DFT results

Formula, Case, Functional, Remark, Result
O-deficient site (V_O) with added F close to the a-HfO2/a-InGaZnO4 interface, "z = 0.0 Å into amorphous HfO2, with z = 0 at interface 1", HSE06, one site in one model; includes a wider rearrangement of the stack; a lower structure may be missing; not checked against measurements, binding energy (positive if bound) relative to interstitial F 5.5 Å into the amorphous HfO2 (Fermi level at the VBM of amorphous InGaZnO4) -2.84 eV; binding energy (positive if bound) relative to interstitial F 5.5 Å into the amorphous HfO2 (Fermi level at mid-gap of amorphous InGaZnO4) -0.22 eV; binding energy (positive if bound) relative to interstitial F 5.5 Å into the amorphous HfO2 (Fermi level at the CBM of amorphous InGaZnO4) 0.87 eV
O vacancy with added F near the interface of amorphous HfO2 on monolayer WSe2, "z = 2.0 Å into amorphous HfO2, with z = 0 at interface 1", HSE06+D3(BJ), one site in one model; the defect moves or rebonds away from this site; includes a wider rearrangement of the stack; a lower structure may be missing; not checked against measurements, binding energy (positive if bound) relative to interstitial F 5.5 Å into the amorphous HfO2 (Fermi level at the VBM of monolayer WSe2) 2.76 eV; binding energy (positive if bound) relative to interstitial F 5.5 Å into the amorphous HfO2 (Fermi level at mid-gap of monolayer WSe2) 2.76 eV; binding energy (positive if bound) relative to interstitial F 5.5 Å into the amorphous HfO2 (Fermi level at the CBM of monolayer WSe2) 2.76 eV